{"compound": "AlB2-type HfB2", "space_group": "P6/mmm", "system": "Br substituting for B, 1 in 16", "method": "r2SCAN", "ΔE_sub [eV]": 9.95}
{"compound": "SrHf3N4", "space_group": "P63/mmc", "system": "O substituting for N (6-fold site), 1 in 24", "method": "HSE06", "remark": "doubtful: it includes the strain energy of another functional's geometry", "ΔE_sub [eV]": -1.30}
{"compound": "A15 Nb3Ge", "system": "Pb on the Ge site, 1 in 8", "method": "HSE06", "ΔE_sub [eV]": 1.50}
{"compound": "CsIF6", "space_group": "R-3, #148", "system": "Cl on the F site, 1 in 18", "method": "r2SCAN", "ΔE_sub [eV]": 1.19}